(101) surface of α-cristobalite SiO<sub>2</sub> with 4.9 Q³ silanols/nm², band of the Si-O stretch of OH bonded to Si (the higher in wavenumber of 2 such; one mode per cell) at the reacting site after the step O-SiMe3* + SiH2(NEt2)2 → O-SiH2(NEt2)* + SiMe3(NEt2) (earlier: SiMe3(NMe2) binds at O-H and loses NMe2 as HNMe2), cell covering 1.6 square nanometres by r2SCAN+rVV10 (remark: the product may have lower forms) → mean internuclear distance r of the bonds taking part in the stretch 1.613 Å, bond-parallel Cartesian force constant k<sub>∥</sub> between the two bonded atoms 27.4 eV/Å²
polar orthorhombic hafnium(IV) oxide (Pca2<sub>1</sub>), Sc at the Hf position adjacent to H at an interstitial site (Sc<sub>Hf</sub>–H<sub>i</sub>), charge -1, spin 1/2, about C1 symmetry, nucleus: Hf with 7 O at 2.05 to 2.30 Å and 1 H at 2.32 Å, 2.32 Å from the atom with the most spin by HSE06 (remark: hardly checked against measurements for such a metal; this charge is never the stable one; the electron may be partly the host's own; the orbital term is left out, and may be large; the isotropic part lacks core polarization) → isotropic component of the ¹⁷⁷Hf hyperfine tensor -9.97 MHz, axial part (A∥ − A<sub>iso</sub>)/2 of the ¹⁷⁷Hf hyperfine tensor 2.99 MHz
short-circuited Al/PbTiO<sub>3</sub>/Al heterostructure (tetragonal P4mm film, all layers (001)-oriented), 16 cation-plane slab terminated by TiO<sub>2</sub> at the bottom and PbO at the top, Al electrodes (fcc) strained in-plane to the film, abrupt interfaces, single domain, P down (toward the bottom interface) by r2SCAN+rVV10 (remark: the same calculation in HSE06 missed its lab check; an electrode reconstructed; sensitive to the k-mesh; carriers spilled into the film in r2SCAN+rVV10, so barriers and fields reflect a pinned band edge, not the interface) → electron SBH at the interface on the tail side of the polarization vector 0.26 eV, n-type Schottky barrier with polarisation pointing towards the interface -0.52 eV, p-type Schottky barrier with polarisation pointing away from the interface 1.69 eV, Φ<sub>p</sub> (P pointing toward the interface) 2.47 eV
diamond cubic Si (Fd-3m), Te on Si's site next to a vacancy of Si, charge 0, spin 1, about C3v symmetry by HSE06 (remark: such values missed their lab check; the ground state is unsure; not corrected for spin contamination) → axial ZFS D<sub>SS</sub> from the spin-spin interaction alone 645 MHz, magnitude of the zero-field splitting parameter E (spin-spin contribution only) 0.00 MHz
zircon (ZrSiO<sub>4</sub>), Pt at the Si position (Pt<sub>Si</sub>) by r2SCAN with HSE06 band edges → maximum stable charge state 2 e, lowest stable defect charge state -4 e
4H-SiC (P63mc), Mg on Si's site next to P on Si's site, 4H polytype, charge 0, spin 1/2, on the quasi-cubic site of Si and the quasi-cubic site of Si, about C1 symmetry, nucleus: C with 3 Si at 1.85 to 1.87 Å and 1 Mg at 2.19 Å, with the most spin by r2SCAN on HSE06 geometries → Voronoi spin population of the atom 0.507 electrons
N on O's site near the interface of SiO2 on Si(001), 5.5 Å from interface 2 in a-SiO<sub>2</sub>, coordinated by 2 Si by HSE06 (remark: one site in one model; this method missed its lab check) → isotropic N-14 hyperfine coupling constant of the atom with the largest spin density, charge state 0 21.4 MHz
amorphous multicomponent oxide with In, Ga and Zn cations in a mole ratio of 5:1:3, Ga atom (with a share of the trapped electrons; neighbours O at 1.81, 1.86 and 1.89 Å; nearest metal In at 2.66 Å; 2.52 Å from the defect) at an O vacancy holding one H (charge -1; as H on metal; the missing O was bonded to 1 In, 1 Ga and 1 Zn; nearest metals Zn at 1.5 Å, In at 2.1 Å, Ga at 2.5 Å, Zn at 3.3 Å and Zn at 3.4 Å) by LAK ΔSCF on r2SCAN geometries (remark: not checked against measurements; a learned potential made the glass; it may ionize in a larger cell; metals trap two of the electrons, and in HSE06 such forms are almost never as stable as charge +1; without the cell's charged background, about 0.2 eV higher per unit of positive charge) → XPS chemical shift ΔE<sub>b</sub> of the Ga 2p level relative to its mean in the defect-free film -0.82 eV